Computed values

Within r2SCAN, wurtzite-structure ZnS with 25% of its cation sites occupied by Mg (stress-free, one quasi-random Zn36Mg12S48 cell) (remark: not checked against measurements) is found to have an open-circuit LA velocity along c, vL^D of 6.11 km s⁻¹.

Within r2SCAN, wurtzite-structure ZnS with 8.33% of its cation sites occupied by Cd (stress-free, one quasi-random Zn44Cd4S48 cell) (remark: not checked against measurements) is found to have an open-circuit LA velocity along c, vL^D of 5.87 km s⁻¹.

wurtzite-structure GaN containing 25 at.% calcium and 12.5 at.% niobium relative to total cations (stress-free, one quasi-random Ga30Ca12Nb6N48 cell) was studied in r2SCAN (remark: not checked against measurements), where its open-circuit LA velocity along c, vL^D equals 5.43 km s⁻¹.

Within r²SCAN+rVV10, wurtzite ZnO with Zr on 2.08% of the cation sites and compensating vacancies on 2.08% of the cation sites (stress-free, one quasi-random Zn46ZrO48 cell) (remark: not checked against measurements) is found to have an open-circuit LA velocity along c, vL^D of 6.21 km s⁻¹.

Within r²SCAN+rVV10, w-ZnO with 4.17% Zr and 4.17% compensating vacancies on the cation sublattice (stress-free, one quasi-random Zn44Zr2O48 cell) (remark: not checked against measurements) is found to have an open-circuit LA velocity along c, vL^D of 5.70 km s⁻¹.

wurtzite-structure ZnO with 25% of its cation sites occupied by Cd ((0001) film at 0% biaxial strain, one quasi-random Zn36Cd12O48 cell) was studied in r2SCAN (remark: not checked against measurements), where its open-circuit LA velocity along c, vL^D equals 5.81 km s⁻¹.